HSE06 ΔSCF on r²SCAN+rVV10 geometries run on hydroxylated α-cristobalite SiO2(101) (single silanols, 4.9 OH/nm²), surface O atom (bonded to Si, and to Sn of the adsorbate; 0.4 Å below the adsorbate-free surface's top heavy atom) beside the adsorbed product of the step O-Sn(NMe2)3* + H2O → O-Sn(NMe2)2(OH)* + HNMe2 (earlier: Sn(NMe2)4 binds at O-H and loses NMe2 as HNMe2), adsorbate coverage of 0.61 per nm² (remark: its lab check passed, but had no case like this; the product may have lower forms) finished: core-level O 1s binding energy (from the vacuum level of the adsorbate-free surface, calibrated to one measured line) = 536.92 eV, core-level O 1s binding-energy shift (relative to the substrate's own line) = -1.03 eV
PBEsol ΔSCF on r²SCAN+rVV10 geometries run on bare monoclinic HfO2(001), O atom (bonded to H and C, and to Hf of the surface; donating an H bond to O) of intact adsorbed acetylacetone (enol), coverage 0.95 per nm² (remark: its lab check passed, but had no case like this; the surface is metastable, as it has a lower form; at best metastable, as a reacted form is lower; a bond of the surface opens) finished: core-level O 1s binding energy (from the vacuum level of the adsorbate-free surface, calibrated to one measured line) = 538.49 eV, core-level O 1s binding-energy shift (relative to the substrate's own line) = 2.31 eV
PBEsol ΔSCF on r²SCAN+rVV10 geometries run on amorphous Al2O3 bearing 7.2 OH groups per square nanometer, surface O atom (bonded to H and 2 Al; donating an H bond to O; 2.5 Å below the adsorbate-free surface's top heavy atom) beside intact adsorbed TiF4, adsorbate coverage of 0.90 per nm² (remark: its lab check passed, but had no case like this; one small patch, and a learned potential made the glass; the surface is metastable, as it has a lower form; partly dissociated, with a bond stretched by over 18%; a bond of the surface opens) finished: core-level O 1s binding energy (from the vacuum level of the adsorbate-free surface, calibrated to one measured line) = 538.04 eV, core-level O 1s binding-energy shift (relative to the substrate's own line) = 1.99 eV
r²SCAN ΔSCF on r²SCAN+rVV10 geometries run on amorphous InGaZnO4 bearing 6.9 OH groups per square nanometer, surface O atom (bonded to Ga and In, and to Zn of the adsorbate; 0.4 Å below the adsorbate-free surface's top heavy atom) beside the adsorbed product of the step O-H* + ZnEt2 → O-ZnEt* + C2H6, adsorbate coverage of 0.86 per nm² (remark: its lab check passed, but had no case like this; one small patch, and a learned potential made the glass; the surface is metastable, as it has a lower form; the product may have lower forms) finished: core-level O 1s binding energy (from the vacuum level of the adsorbate-free surface, calibrated to one measured line) = 535.14 eV, core-level O 1s binding-energy shift (relative to the substrate's own line) = 0.59 eV, initial-state part of the O 1s shift (relative to the substrate's own line) = 0.25 eV, final-state (screening) part of the O 1s shift (relative to the substrate's own line) = 0.34 eV
r²SCAN ΔSCF on r²SCAN+rVV10 geometries run on bare monoclinic ZrO2(-111), surface O atom (bonded to 2 Zr, and to Hf of the adsorbate; level with the adsorbate-free surface's top heavy atom) beside the adsorbed product of the step Hf(NMe2)4 → Hf(NMe2)3* + NMe2*, coverage 0.75 per nm² (remark: its lab check passed, but had no case like this; the product may have lower forms) finished: core-level O 1s binding energy (from the vacuum level of the adsorbate-free surface, calibrated to one measured line) = 535.02 eV, core-level O 1s binding-energy shift (relative to the substrate's own line) = -0.13 eV, initial-state part of the O 1s shift (relative to the substrate's own line) = -0.30 eV, final-state (screening) part of the O 1s shift (relative to the substrate's own line) = 0.17 eV
PBEsol ΔSCF on r²SCAN+rVV10 geometries run on bare Mo(110), O atom (in CO; bonded to C, and to 2 Mo of the surface) of the adsorbed product of the step Ru(dmbd)(CO)3 → Ru(dmbd)(CO)2* + CO* (dmbd = 2,3-dimethylbutadiene), coverage 0.89 per nm² (remark: its lab check passed, but had no case like this; the product may have lower forms) finished: core-level O 1s binding energy (from the Fermi level, calibrated to one measured line) = 531.79 eV
HSE06 ΔSCF on r²SCAN+rVV10 geometries run on bare Si(100), with buckled dimers (p(2×2)), O atom (bonded to C and Si, and to Si of the surface) of intact adsorbed Si(OEt)4, coverage 0.85 per nm² (remark: its lab check passed, but had no case like this; at best metastable, as a reacted form is lower) finished: core-level O 1s binding energy (from the vacuum level of the adsorbate-free surface, calibrated to one measured line) = 538.90 eV
PBEsol ΔSCF on r²SCAN+rVV10 geometries run on (0001)-oriented hexagonal La2O3 with a hydroxylated surface carrying 10.0 OH sites per nm², surface O atom (bonded to H and 2 La, and to Hf of the adsorbate; level with the adsorbate-free surface's top heavy atom) beside the adsorbed product of the step O-H* + O-Hf(NMe2)3* → (O)2Hf(NMe2)2* + HNMe2 (earlier: Hf(NMe2)4 binds at O-H and loses NMe2 as HNMe2), adsorbate coverage of 0.83 per nm² (remark: its lab check passed, but had no case like this; one of several forms of this termination; the surface is metastable, as it has a lower form; the product may have lower forms; a little less sure, as it converged slowly) finished: core-level O 1s binding energy (from the vacuum level of the adsorbate-free surface, calibrated to one measured line) = 534.86 eV